Calculated properties

* Pt3PdGe2Si2 (Pm, No. 6), +1.6% [001] uniaxial strain, lateral dimensions fixed: r²SCAN average nearest-neighbor distance 2.440 angstrom, smallest first-neighbour distance of germanium 2.492 angstrom, distance from Ge to its farthest first-shell neighbor 2.972 angstrom
* CrMoO6, two-dimensional crystal: GGA-PBE average nearest-neighbor distance 1.745 angstrom, out-of-plane distance between the outermost atoms 6.850 angstrom, a-axis lattice constant 3.580 angstrom, lattice parameter b 3.638 angstrom, mean Cr-site bond distance (CN = 5) 1.793 angstrom
* Fe2Pb (P63/mmc), on the lattice of Fe2Ge: GGA-PBEsol average nearest-neighbor distance 2.379 angstrom, mean Pb-site bond distance (CN = 11) 2.526 angstrom
* rutile NiF2 (P4_2/mnm, No. 136), +3% biaxial (001) strain at constant perpendicular cell length: GGA-PBEsol (remark: doubtful) average nearest-neighbor distance 2.006 angstrom, smallest first-neighbour distance of nickel 2.006 angstrom, distance from Ni to its farthest first-shell neighbor 2.031 angstrom
* sinoite (Si2N2O), -3% biaxial (001) strain at constant perpendicular cell length: GGA-PBEsol average nearest-neighbor distance 1.661 angstrom, smallest first-neighbour distance of oxygen 1.624 angstrom, distance from O to its farthest first-shell neighbor 1.624 angstrom
* Pb2TiNbO6 (P4/mmm, No. 123), -4.5% [110] uniaxial strain, lateral dimensions fixed: GGA-PBEsol average nearest-neighbor distance 2.100 angstrom, smallest first-neighbour distance of lead 2.686 angstrom, distance from Pb to its farthest first-shell neighbor 2.887 angstrom
* LaPtBi (F-43m, No. 216), in the unit cell of LuPtBi: DFT-LDA average nearest-neighbor distance 2.821 angstrom, mean La-site bond distance (CN = 4) 2.821 angstrom
* InAlSb2 (Cm, No. 8), +1.5% biaxial (010) strain at constant perpendicular cell length: GGA-PBEsol average nearest-neighbor distance 2.733 angstrom, smallest first-neighbour distance of aluminum 2.675 angstrom, distance from Al to its farthest first-shell neighbor 2.730 angstrom
* MgYAuPb (F-43m, No. 216), +2% biaxial (001) strain at constant perpendicular cell length: GGA-PBE average nearest-neighbor distance 3.172 angstrom, smallest first-neighbour distance of yttrium 3.172 angstrom, distance from Y to its farthest first-shell neighbor 3.172 angstrom
* Al2TaNbN4O2 (P1, No. 1), -2.4% [100] uniaxial strain, lateral dimensions fixed: GGA-PBE average nearest-neighbor distance 1.829 angstrom, smallest first-neighbour distance of nitrogen 1.852 angstrom, distance from N to its farthest first-shell neighbor 1.969 angstrom
* NbMoSe4, two-dimensional crystal: r²SCAN average nearest-neighbor distance 2.553 angstrom, out-of-plane distance between the outermost atoms 3.348 angstrom, a-axis lattice constant 3.412 angstrom, lattice parameter b 5.904 angstrom, mean Nb-site bond distance (CN = 6) 2.586 angstrom
* YSi2TaO8 (I-4m2, No. 119), +2% [100] uniaxial strain, lateral dimensions fixed: GGA-PBE average nearest-neighbor distance 1.738 angstrom, smallest first-neighbour distance of tantalum 2.114 angstrom, distance from Ta to its farthest first-shell neighbor 2.187 angstrom
* LaYO3 (P3m1, No. 156), +3% [11-20] uniaxial strain, lateral dimensions fixed: GGA-PBEsol average nearest-neighbor distance 2.317 angstrom, smallest first-neighbour distance of lanthanum 2.351 angstrom, distance from La to its farthest first-shell neighbor 2.613 angstrom
* Li2TaAsO6 (R-3, No. 148), in the unit cell of Li2TaNbO6: GGA-PBE average nearest-neighbor distance 1.959 angstrom, mean As-site bond distance (CN = 6) 1.899 angstrom
* BiSmCuO4 (I4mm), +2.4% uniaxial strain along [100], other dimensions held: GGA-PBE average nearest-neighbor distance 2.177 angstrom, smallest first-neighbour distance of copper 1.972 angstrom, distance from Cu to its farthest first-shell neighbor 2.018 angstrom
* Mn4SeTe3 (P4mm), on the lattice of Fe4SeTe3: PBE+D3(BJ) average nearest-neighbor distance 2.480 angstrom, mean Mn-site bond distance (CN = 8) 2.519 angstrom